Computed values

Br atom loss from gaseous PCl₂Br to form PCl₂ | PBE0-D3(BJ)//ωB97X-D3(BJ) (remark: not checked against measurements) | 0 K bond dissociation energy 2.61 eV
Si, N_Si-Oᵢ pair, charge 0, spin 1/2, about C1 symmetry, nucleus: Si with 4 Si at 2.35 to 2.36 Å, 3.74 Å from the atom with the most spin | PBEsol on HSE06 geometries (remark: the isotropic part lacks core polarization) | isotropic part of the ²⁹Si hyperfine tensor -28.2 MHz | ²⁹Si dipolar hyperfine coupling T (A∥ = a_iso + 2T) -3.87 MHz
first transition state in the aqueous cleavage of the Si-Si bond of SiH(OH)-SiH2 in the ring SiH(OH)(SiH2)3 (a cluster model of amorphous silicon) by HF2⁻, 3 further explicit waters, etchant at 1 mol/L, associative path; at this point: Si-F forms | ωB97M-V/SMD//B3LYP-D4 | Si-Si WBO (bond to leaving group) 0.93 | charge of the central Si in Knizia's intrinsic atomic orbital scheme 0.79 e | intrinsic atomic orbital (IAO) charge of the departing silicon 0.16 e | WBI of the forming Si–F bond 0.23
amorphous SiO₂ with 4.1×10¹⁴ OH/cm², reaction [C4H7O2]* + Hf(NMe2)4 → NMe2* + [C4H7O2]Hf(NMe2)3 (Hf(NMe2)4 = tetrakis(dimethylamido)hafnium) at a full inhibitor layer of butanoic acid (bound by nPrCOOH + OH* → C4H7O2* + H2O; 3.4 per nm²), less one molecule per cell,, supercell area of 1.45 nm² | HSE06-D3(BJ)//r²SCAN+rVV10 (remark: not checked against measurements; one patch of a glass that a learned potential made; the slab has a lower form) | ΔE, separated reactants → separated products -0.39 eV
gas-phase dissociative ionization e⁻ + GeHMeCl2 → GeHMeCl + Cl⁺ + 2 e⁻ | PBE0-D3(BJ)//ωB97X-D3(BJ) (remark: not checked against measurements) | 0 K thermochemical threshold energy 17.12 eV
a-In–Ga–Zn–O with cation ratio In:Ga:Zn = 10:1:1, random atom, defect-free | r²SCAN ΔSCF (remark: not checked against measurements; a learned potential made the glass) | Ga 2p core-level shift (CLS) averaged over 8 sites and referenced to the mean Ga binding energy in the defect-free film 0.10 eV | Ga 2p core-level binding energy shift relative to the Ga average in the defect-free film (minimum over 8 sites) -0.08 eV | Ga 2p binding energy minus its mean over Ga atoms in the defect-free film, highest of 8 sites 0.45 eV | 1σ of the Ga 2p CLS (N = 8 sites) 0.19 eV | mean Ga 2p core-level binding-energy shift over the 4 sites bonded to 4 O (relative to the Ga mean in the defect-free film) 0.19 eV | mean Ga 2p core-level binding-energy shift over the 4 sites bonded to 5 O (relative to the Ga mean in the defect-free film) 0.01 eV
Si₂Cl₆ adsorption complex on clean Rh(111), molecularly adsorbed at 1.01 per nm² | r²SCAN+rVV10 (remark: this method missed its lab check; at best metastable, as a reacted form is lower in r2SCAN+rVV10) | adsorption energy E_ads (negative = exothermic) -1.08 eV
LuIr₃B₂ (space group P6/mmm, hexagonal), (10-10) single crystal, transport along [0001], fully diffuse surface scattering (p = 0) | RPBE + a Boltzmann size-effect model (remark: not checked against measurements; its bulk resistivity comes from a calculation that missed its lab check; the phonons aren't converged; the lattice has imaginary phonons at 295 K in one or more functionals) | ρ(295 K) of a square wire, w = h = 5 nm 35.9 μΩ-cm | ρ(295 K) of a square wire, w = h = 10 nm 32.2 μΩ-cm | ρ(295 K) of a square wire, w = h = 20 nm 30.4 μΩ-cm